Simulation summary

optPBE-vdW gives LaIrGe in P-6m2 a computed bandgap of 0.00 eV. As measured, LaIrGe (tI12 (LaPtSi), I41md) has a band gap of 0 eV (a metal, no gap).
MN12-SX gives CdSe3TeZn3 in Cm, #8 (uniaxial [001] strain of -1.5%) a computed bandgap of 1.30 eV.